Crystal	Symmetry	Functional	Volume per atom [Å³ per atom]
AgInCr4Se8	F-43m	r2SCAN	22
Ag1 Gd3 O6	P-1	r2SCAN+rVV10	14
F3 Rb1 Sr1	R-3	HSE06	22
CrSCl	F-43m	PBE	21